Computed values

When Cs2Cu3ZrF12 (R-3m) is calculated with r2SCAN, the energy of formation is -2.76 eV per atom.
When B₈La₂O₁₅ (P2/c, #13) is calculated with r2SCAN, the energy of formation is -2.90 eV per atom.
When BiBr₃ (C2/m, #12) is calculated with r2SCAN+rVV10, the energy of formation is -0.81 eV per atom. In the lab, BiBr3 (P21/c) shows a formation enthalpy of -271.96 kJ/mol (298 K).
When In4GeS3 (I4/mmm) is calculated with r2SCAN, the energy of formation is -0.44 eV per atom.
When Mg₂Ni₃O₈ (C2/m, #12) is calculated with r2SCAN+U, the energy of formation is -1.46 eV per atom.
We ran r2SCAN+rVV10 on Ag2HgI4 (I-4) and found that its energy of formation is -0.29 eV per atom.
When HInO₂ (Pmn2₁, #31) is calculated with r2SCAN, the energy of formation is -1.57 eV per atom.
When Ni₂P₄Zr₉ (P4/mbm, #127) is calculated with r2SCAN, the energy of formation is -1.07 eV per atom.
We ran r2SCAN on SrPdIrO6 (P-31c) and found that its energy of formation is -1.26 eV per atom.
When CdIn₂Se₄ (I-42m, #121) is calculated with r2SCAN+rVV10, the energy of formation is -0.71 eV per atom.
We ran r2SCAN on Nb2Se3 (P21/m) and found that its energy of formation is -1.00 eV per atom.
When α-O₈P₂Sr₃ (R-3m, #166) is calculated with r2SCAN, the energy of formation is -3.16 eV per atom. Measurements on it find a formation enthalpy of -987.3 kcal/mol (298 K).
When BaBiClO₂ (Cmcm, #63) is calculated with r2SCAN, the energy of formation is -2.24 eV per atom.
When AlO₈S₂Tl (P-3m1, #164) is calculated with r2SCAN, the energy of formation is -1.82 eV per atom.
When CeRbSe₂ (R-3m, #166) is calculated with r2SCAN+rVV10, the energy of formation is -2.02 eV per atom.
We ran r2SCAN on BaCuO₃Sr (C2/m, #12) and found that its energy of formation is -2.25 eV per atom.